Calculated properties

Crystal; System; Theory; Result
transition state 2 of the TaO(OH)2-OTaO(OH)2 + HF2⁻ reaction in aqueous solution (Ta–O scission, cluster model of Ta2O5); "2 further explicit waters, etchant at 1 mol/L, a path on which the metal first binds the new group; at this point: Ta-F forms"; ωB97M-V/SMD//B3LYP-D4; "bond order (Wiberg) of the Ta–O linkage to the departing fragment 0.69; IAO charge on the central Ta atom 1.96 e; charge of the departing O atom in the intrinsic atomic orbital basis -0.81 e; Wiberg index for the partially formed Ta-F bond 0.04"
first intermediate in the cleavage of the Ta–O bond of the Ta2O5 cluster model TaO(OH)2-OTaO(OH)2 by H3PO4 in aqueous solution; "6 further explicit waters, etchant at 1 mol/L, a path on which the metal first binds the new group; at this point: with the bond whole and a new group other than water on the metal"; ωB97M-V/SMD//B3LYP-D4; "bond order (Wiberg) of the Ta–O linkage to the departing fragment 0.68; IAO charge on the central Ta atom 1.99 e; charge of the departing O atom in the intrinsic atomic orbital basis -0.79 e"